Calculated properties

[DFT-PBEsol] Pt (remark: doubtful): VRH Young's modulus = 188.9 GPa, C11 = 360.0 GPa [experimental value: Young's modulus = 168 GPa (fcc), C11 = 347 GPa (cubic, single crystal, 298 K)]
[DFT-PBEsol] WS3 in P4/nmm: VRH Young's modulus = 38.28 GPa, Poisson's ratio νH in the Hill approximation = 0.323